MnCoP (P-62m) by PBEsol -> D(E) averaged from about 0.2 eV below to about 0.2 eV above E_F 0.555 states/eV per atom, degree of spin polarisation around E_F -40.13 %, maximum local spin moment 2.748 Bohr magnetons
K₂AgCoF₆ (Fm-3m, cubic), (001) in-plane biaxial strain of -0.5% by PBEsol (remark: doubtful: the cells may differ in a second way, such as a distortion that only some of them made, so their differences needn't come from the stated change) -> D(E) averaged from about 0.2 eV below to about 0.2 eV above E_F 0.957 states/eV per atom, degree of spin polarisation around E_F -70.51 %, maximum local spin moment 2.697 Bohr magnetons
tetragonal dimolybdenum boride (I4/mcm, tetragonal), (001)-plane biaxial strain: +2%, cell clamped out of plane by LDA -> D(E) averaged from about 0.2 eV below to about 0.2 eV above E_F 0.765 states/eV per atom
C15 TaV2 (Fd-3m), +1.6% uniaxial strain along [111] by r2SCAN+rVV10 -> D(E) averaged from about 0.2 eV below to about 0.2 eV above E_F 1.230 states/eV per atom
MnOsSn (P6₃/mmc, hexagonal) by PBEsol -> D(E) averaged from about 0.2 eV below to about 0.2 eV above E_F 0.837 states/eV per atom, degree of spin polarisation around E_F 20.01 %, maximum local spin moment 2.934 Bohr magnetons
Si₂GeC (P-4m2, tetragonal), +1.6% uniaxial strain parallel to [110] by GFN1-xTB (tight binding) -> D(E) averaged from about 0.2 eV below to about 0.2 eV above E_F 0.098 states/eV per atom, ΔE vs. the undeformed cell 1.573 meV/atom, σ (uniaxial, tension positive) 2.034 GPa
GST124 (R-3m, rhombohedral), +1% uniaxial strain parallel to [1-100] by r2SCAN+rVV10 (remark: doubtful) -> D(E) averaged from about 0.2 eV below to about 0.2 eV above E_F 0.313 states/eV per atom
zinc blende SnGe, at a pressure of 1 GPa by r2SCAN+rVV10 -> D(E) averaged from about 0.2 eV below to about 0.2 eV above E_F 0.010 states/eV per atom